Crystal, System, Functional, Remark, log10(kf/s⁻¹) at 200 °C, log10(kf/s⁻¹) at 300 °C, log10(kf/s⁻¹) at 400 °C, "log₁₀(k_−1/s⁻¹), reverse step, per site with θ = 1 for each reacting adsorbate, T = 300 °C", Base-10 logarithm of the reactive sticking coefficient at 300 °C
reaction Al(Me-amd)(CH3)2* → Al(CH3)2* + Me-amd* on Ru(10-11), "Me-amd: N,N'-dimethylacetamidinate", harmonic transition-state theory on r²SCAN+rVV10//rev-vdW-DF2, the same calculation in rev-vdW-DF2 missed its lab check on barriers, 8.3, 9.2, 9.8, 5.6, 0.0